First-principles data

Task: estimate the optB86b-vdW on r2SCAN geometries result for Osᵢ in ZrB₂ [P6/mmm] (remark: not checked against measurements; may not be converged with the cell's size; it pushes an atom of B off its site).
Answer: Os defect formation energy (reference: elemental bulk Os) 9.36 eV

Q: What does r²SCAN give for an O atom (bonded to 1 In and 2 Ga; 2.77 Å from the defect) at interstitial H (charge +1; as a hydroxyl; nearest metals Ga at 2.4 Å, Ga at 2.4 Å, Zn at 2.6 Å, Zn at 2.7 Å and In at 2.8 Å) in amorphous In-Ga-Zn-O (In:Ga:Zn = 1:2:1) (remark: such values missed their lab check; a learned potential made the glass)?
A: The nuclear quadrupole coupling constant C_Q of ¹⁷O is 4.64 MHz and the quadrupolar asymmetry is 0.53.

Task: estimate the r²SCAN result for Zr migration by the interstitial mechanism in WN [Pm-3m] (remark: not checked against measurements; a lower path may be missing).
Answer: 3D migration barrier 6.35 eV and transition-state solution energy of Zr, highest saddle, vs. elemental bulk Zr 5.33 eV

Q: What does TASK on r2SCAN+rVV10 geometries give for (0001)-oriented wurtzite Al₀.₆₇Sc₀.₃₃N between shorted (110)-oriented molybdenum electrodes (8 cation planes thick, ordered alloy with zigzag chains of the rarer cation, bcc Mo strained to fit the film, abrupt single-domain model, with Al in place of the metal of the electrode's first plane at its top interface, polarized away from the top interface) (remark: not checked against measurements; an electrode reconstructed)?
A: The out-of-plane E-field in the film (negative if depolarizing) is 4.4 MV/cm.

Q: What does LAK on r2SCAN geometries give for an H atom (neighbours Ga at 1.66 Å (which has 3 O), Ga at 1.75 Å (3 O); nearest O at 2.68 and 2.69 Å; H at 2.26 Å) at an O vacancy holding two H (charge 0; as two H on metals; the missing O was bonded to 3 Ga; nearest metals Ga at 1.8 Å, Ga at 1.9 Å, Ga at 2.0 Å, Ga at 2.8 Å and Ga at 3.2 Å) in am-Ga₂O₃ (remark: such values missed their lab check, which had only other elements; a learned potential made the glass)?
A: The ²H NMR quadrupolar coupling parameter C_Q is 0.081 MHz and the quadrupolar asymmetry is 0.20.

Q: What does ωB97M-V/SMD//B3LYP-D4 give for the aqueous-phase reaction of OH⁻ with SiH₂F-SiH₃ (Si cluster model) that breaks the Si-Si bond (associative attack at 1 molar etchant, with 3 more water molecules included explicitly) (remark: this method missed its lab check; rough, as its top isn't a saddle)?
A: The gas-phase electronic contribution to ΔG‡ at 25 °C is -50.4 kJ mol⁻¹, the continuum solvation contribution to the Gibbs energy of activation at 25 °C is 29.5 kJ mol⁻¹ and the zero-point correction to the Gibbs free energy barrier at 25 °C is 4.9 kJ mol⁻¹.

Q: What does HSE06-D3(BJ)//r2SCAN+rVV10 give for the reaction Al-O-H* + Sn(NMe2)4 → Al-O-Sn(NMe2)3* + HNMe2 (next cycle's ligand exchange; following O-H* + AlMe3 → O-AlMe2* + CH4 and then O-AlMe2* + H2O → O-AlMe(OH)* + CH4 and then O-AlMe(OH)* + H2O → O-Al(OH)2* + CH4; the grafted Al is bonded to one O and one OH of the surface) on α-cristobalite SiO₂(101) surface with 4.9 single silanol groups/nm² (calculated in a cell of 1.63 square nanometers) (remark: the starting surface has a lower form)?
A: The calculated thin-slab band gap including surface states before the reaction is 7.22 eV, the highest occupied level of the slab relative to the vacuum level before the reaction is -8.48 eV, the lowest unoccupied energy level of the starting slab with respect to vacuum is -1.26 eV, the calculated thin-slab Eg at the TS including surface states is 4.44 eV, the calculated post-reaction bandgap of the thin slab with surface states included and any volatile product desorbed is 4.47 eV and the energy of the slab's highest occupied state with respect to vacuum after reaction and desorption of any gaseous byproduct is -6.14 eV.

Task: estimate the LAK on r2SCAN geometries result for AlP (F-43m) with Cd on 3.12% of the Al sites (7.6×10²⁰ cm⁻³) (periodic array of neutral dopants, at the undoped r2SCAN lattice, no spin-orbit coupling) (remark: not checked against measurements; its carriers are neither clearly free nor bound; the valence band edge is ill-defined).
Answer: calculated average in-gap impurity band energy relative to the VBM 0.07 eV, calculated minimum energy E_min of the impurity-derived gap states (vs. VBM) -0.03 eV, calculated upper limit of the impurity-induced band of gap states above the valence band maximum (VBM) 0.18 eV, electron occupancy of the impurity band in the bandgap 67 %, Cd-projected weight of the in-gap impurity band 9 % and contribution of the atoms neighboring Cd to the in-gap impurity band 34 %

Q: What does rev-vdW-DF2 on r2SCAN+rVV10 geometries give for the reaction Ge-S + HBr → Ge-Br + H-S of one molecule with one Ge-S bond in GeS₂ in non-crystalline form (lowest obtained in a survey of bonds of the same type) (remark: the same calculation in r2SCAN+rVV10 missed its lab check on reaction energies; a learned potential made the glass; the attacked bond doesn't fully break)?
A: The ΔEr with respect to the isolated gas molecule and the empty glass host (exothermic if < 0) is -1.02 eV.

Q: What does r2SCAN+rVV10//rev-vdW-DF2 give for CH₃OH* → CH₂OH* + H* on Mo(321) precovered with 9.0 CO/nm² (1.11 nm² of surface per periodic cell) (remark: not checked against measurements; the layer rearranges into a higher form than its reference, and a lower one may exist; the layer has a lower arrangement that the search missed; the search may have missed a lower arrangement of the layer)?
A: The reaction energy for separately adsorbed reactants and products is 0.17 eV.

Task: estimate the r2SCAN+rVV10 result for layered hexagonal (held flat) AlN with Zn on 16.7% of the cation sites and Si on 16.7% of the cation sites (clamped to the wurtzite phase's (0001) plane at +1% biaxial strain, one quasi-random Al32Zn8Si8N48 cell) (remark: not checked against measurements).
Answer: cell parameter a 3.129 Å and unit-cell parameter c 4.496 Å

Q: What does HSE06 give for Fe_Mg in ordered Mg₀.₅Zn₀.₅O [Pmc2₁] (chemically ordered alloy) (remark: this method missed its lab check)?
A: The most positive thermodynamically stable charge state is 1 e and the lower end of the stable charge-state range is 0.00 e.

Q: What does optB86b-vdW on r2SCAN geometries give for vacancy-assisted Cu migration in OsAl [Pm-3m] (substitutional on the Al site, paired with V_Al) (remark: not checked against measurements; an upper bound; a lower path may be missing; activation energies built on it missed their lab check)?
A: The 3D migration barrier is 3.12 eV and the E_saddle,max (solute hops) − E_min (solute–vacancy pair) is 1.21 eV.

Task: estimate the LAK on r2SCAN geometries result for an In atom (neighbours O at 2.11, 2.13, 2.20, 2.24, 2.25 and 2.38 Å; nearest metal Ga at 3.04 Å; 3.68 Å from the defect) at interstitial H (charge 0; as a hydroxyl; nearest metals Ga at 2.4 Å, Zn at 2.6 Å, In at 2.7 Å, Ga at 3.2 Å and Zn at 3.2 Å) in low-density amorphous InGaZnO₄ (4.75 g/cm³) (remark: not checked against measurements; a learned potential made the glass; it may ionize in a larger cell; the isotropic part lacks core polarization).
Answer: ¹¹⁵In isotropic hyperfine coupling constant 192 MHz, weakest principal hyperfine coupling to the indium-115 nucleus 191 MHz, principal hyperfine parameter Aii of ¹¹⁵In (second largest in magnitude) 192 MHz and principal ¹¹⁵In hyperfine coupling constant of greatest magnitude 194 MHz

Q: What does harmonic transition-state theory on optB88-vdW//rev-vdW-DF2 give for CH₃CH₂I* → CH₃CHI* + H* on Ir(111) precovered with 2.9 CH₂CHCH₂/nm² (1.03 nm² of surface per periodic cell) (remark: the same calculation in rev-vdW-DF2 missed its lab check on clean surfaces' barriers; the layer rearranges into a higher form than its reference, and a lower one may exist; any barrier to entering the layer is left out)?
A: The log10(reaction probability per collision from the gas) at 300 °C, site blocking by the layer ignored is -6.7.

Task: estimate the r2SCAN + harmonic transition-state theory result for P hopping between interstitial positions in IrO₂ [P4₂/mnm] (fastest diffusion direction [001], 1 bar P2, dilute limit assumed, compound formation neglected) (remark: not checked against measurements; one saddle of the network is mostly a move of host atoms, with an assumed prefactor; reaching this path from the most stable site may cost more).
Answer: log₁₀[Φ/(atoms m⁻¹ s⁻¹)] at 100 °C -26.0, log₁₀[Φ/(atoms m⁻¹ s⁻¹)] at 400 °C -6.7 and log₁₀[Φ/(atoms m⁻¹ s⁻¹)] at 800 °C 2.3

Task: estimate the PBEsol ΔSCF on r2SCAN+rVV10 geometries result for a C atom (bonded to 3 H and Al; one of 3 alike) of intact adsorbed AlMe3 on TiO₂(001) (anatase, hydroxylated, terminal OH at 4.7 nm⁻²) (adsorbed at a surface density of 0.78 × 10¹⁴ per cm²) (remark: its lab check passed, but had no case like this; the real surface's full reconstruction is left out; at best metastable, as a reacted form is lower).
Answer: C 1s core ionization energy (relative to the vacuum level of the surface with no adsorbate, calibrated using one experimental peak) 288.14 eV

Q: What does HSE06 give for Au_Sc in ordered Sc₀.₁₂₅Al₀.₈₇₅N [Cm] (ordered alloy, elemental reference states for all atomic chemical potentials) (remark: a hybrid suits this metal reservoir poorly; not checked against measurements)?
A: The formation energy with the Fermi level at midgap is 8.36 eV, the most stable charge state with the Fermi level at midgap is -1 e, the ΔEf(q = +2) with the Fermi energy at the VBM is 7.04 eV, the ΔEf(q = +1) with the Fermi energy at the VBM is 7.29 eV, the ΔEf(q = 0) with the Fermi energy at the VBM is 8.76 eV and the ΔEf(q = -1) with the Fermi energy at the VBM is 11.03 eV.

Q: What does HSE06 give for an O atom (bonded to 1 H at 0.98 Å, 2 In at 2.11 to 2.26 Å and 1 Zn at 2.18 Å; bonded to the added H; 6.2 Å into the amorphous In3GaZn2O8 from the interface) at an O vacancy with added 2 H (charge +4; 6.8 Å into the amorphous In3GaZn2O8 from the interface) in a stack of a-Al₂O₃ on a-In₃GaZn₂O₈ (remark: one small model of the interface; includes a wider rearrangement of the stack; an unsure alignment; the passivant doesn't stay bonded at the defect; the defect has rebonded away from its first site)?
A: The oxygen partial atomic charge (IAO scheme, ground state) is -0.81 e.

Task: estimate the rev-vdW-DF2 result for a cluster of 2 Mo atoms on the bare GaAs(110) surface (lowest-energy motif found, surface reactions not excluded) (remark: the same calculation in r2SCAN+rVV10 missed its lab check; may include a change of the surface itself; an atom lies within the surface; it reacts with the surface, and a lower structure may well be missing).
Answer: cluster binding energy per atom vs. separated adatoms on the surface (positive = bound) 0.58 eV

Q: What does RPBE//rev-vdW-DF2 give for the reaction Rh(Me-amd)(CO)2* → Rh(CO)2* + Me-amd* on Rh(111) precovered with 5.7 NH per nm² (1.57 nm² cell, Me-amd: N,N'-dimethylacetamidinate) (remark: the barrier may be too high, as the path starts above the reactants' lowest state)?
A: The energy barrier for the surface reaction from the adsorbed initial state is 1.06 eV and the Ea,app (from the gas-phase reactant) is 0.80 eV.

Task: estimate the r²SCAN result for lithium and zirconium co-doped GaN, rocksalt phase, at 12.5% and 25% of the cation sites, respectively (zero stress, one Ga₃₀Zr₁₂Li₆N₄₈ special quasirandom structure (SQS)) (remark: not checked against measurements).
Answer: cell parameter a 4.430 Å

Task: estimate the r²SCAN result for an O atom (bonded to 3 Ga; 2.77 Å from the defect) at an O vacancy (charge 0; the missing O was bonded to 3 Ga; nearest metals Ga at 1.5 Å, Ga at 1.7 Å, Ga at 1.9 Å, Ga at 3.6 Å and Ga at 3.6 Å) in indium gallium oxide (amorphous, 1 In per 5 Ga) (remark: such values missed their lab check; a learned potential made the glass; the sign means little, as η is near 1).
Answer: nuclear quadrupole coupling constant C_Q of ¹⁷O 4.47 MHz and quadrupolar asymmetry 0.92

Q: What does PBE0-D3(BJ) on r2SCAN+rVV10 geometries give for the reaction Si-O + H2 → Si-H + H-O of one molecule with one Si-O bond in amorphous Al2SiO5 (at one 1.62 Å bond picked as typical, with the attacked Si bonded to 5 O, and the leaving O to 1 Si and 2 Al at angles of 93° and 132° to the bond) (remark: barely checked against measurements; a learned potential made the glass; other bonds change too; probably about 0.2 eV too low, to judge by coupled cluster on molecules; the search is unsure in glasses with a metal; the attacked bond doesn't fully break)?
A: The E(TS) − E(free molecule) − E(empty glass) is 2.52 eV and the barrier to reaction from the molecule's energetically most favourable state beside the bond is 2.37 eV.

Task: estimate the r2SCAN+rVV10//rev-vdW-DF2 result for Ru(CO)₃/RuAl(110) with mixed Al/Ru termination (remark: the same calculation in rev-vdW-DF2 missed its lab check; the slab's lower magnetic state isn't used).
Answer: ΔEf [Ru(s), CH₄(g), H₂O(g), H₂(g) reference] 3.64 eV

Task: estimate the DD-r2SCAN result for the Ca_Al-Vac_Al associate in alpha-Al₂O₃ (global-minimum configuration found for each charge state) (remark: the supercell may bias an open shell's anisotropy; not checked against measurements).
Answer: lowest principal elastic dipole moment at charge -3 and EF = Ev (positive sign: defect expands the lattice) 19.6 eV, intermediate principal value of the force dipole tensor (elastic dipole, positive for dilation of the crystal) in the -3 charge state, EF at the valence band top 32.9 eV and largest principal value of the elastic dipole tensor in charge state -3 with the Fermi level at the VBM (positive for lattice expansion) 43.4 eV

Task: estimate the r²SCAN result for an H-occupied O vacancy in amorphous Sn-Zn oxide with Sn:Zn = 1:1 (H attached to both Zn (1.80 Å) and Sn (1.84 Å), 2.36 Å from the closest O, charge state q = 0) (remark: a learned potential made the glass).
Answer: Bader charge of the hydrogen atom -0.40 e

Task: estimate the r2SCAN ΔSCF on r2SCAN+rVV10 geometries result for a Cl atom (bonded to Al; accepting 2 H bonds from O) of intact adsorbed AlMe2Cl on amorphous Si₂N₂O (NH₂: 1.7 nm⁻², OH: 3.4 nm⁻², NH: 3.4 nm⁻²) (adsorbed at a surface density of 0.85 × 10¹⁴ per cm²) (remark: not checked against measurements; one small patch, and a learned potential made the glass; the surface is metastable, as it has a lower form).
Answer: Cl 2p3/2 chemical shift referenced to Cl bonded to Al in gas-phase DMAC (dimethylaluminum chloride) -1.41 eV, initial-state part of the Cl 2p3/2 shift (relative to Cl bonded to Al in gaseous AlMe2Cl) -0.39 eV and final-state (screening) part of the Cl 2p3/2 shift (relative to Cl bonded to Al in gaseous AlMe2Cl) -1.02 eV

Task: estimate the r²SCAN result for the recoil ejection of Si from the surface of restructured amorphous Si₃N₄ with fluorine and NH (momentum imparted along the outward normal to Si lying 1.73 Å below the uppermost atom and held to the surface by 4 Si-N bonds, 1.16 nm² surface cell at 0 K) (remark: not checked against measurements; a learned potential made the glass).
Answer: unrelaxed removal energy of neutral Si (all atoms fixed) 14.87 eV

Task: estimate the LDA result for polar Pca2₁ HfO₂ containing Gd on 6.25% of cation sites together with compensating O-site vacancies on 1.56% of O sites (lattice-matched to the polar phase's (111) plane under +3% biaxial strain, own minimum-energy orientation, cation disorder from a single Hf₃₀Gd₂O₆₃ SQS) (remark: not checked against measurements).
Answer: shortest axis of the pseudocubic unit cell 5.063 Å, second-longest pseudocubic lattice parameter 5.075 Å and largest of the three pseudocubic cell lengths 5.257 Å

Task: estimate the harmonic transition-state theory on r2SCAN+rVV10//rev-vdW-DF2 result for the reaction Ru(CH2CHCHCH2)(PhEt)* → Ru(PhEt)* + CH2CHCHCH2* on Ru(0001) precovered with 5.0 O per nm² (1.59 nm² cell, PhEt: ethylbenzene) (remark: the same calculation in rev-vdW-DF2 missed its lab check on clean surfaces' barriers; the barrier may be far too high, as the path may not begin at the reactant's lowest pose; DFT didn't follow the whole path; may be too fast, as any rise to the separated fragments isn't counted).
Answer: log10(reaction probability per collision from the gas) at 300 °C, site blocking by the layer ignored 0.0

Task: estimate the r2SCAN with semicore states result for an O atom (bonded to 2 Ga and 1 Zn at 1.84 to 1.92 Å) in amorphous Ga-Zn oxide (Ga:Zn = 2:1) (defect-free, quenched sample 8) (remark: such values missed their lab check; a learned potential made the glass).
Answer: nuclear quadrupole coupling constant C_Q of ¹⁷O 5.62 MHz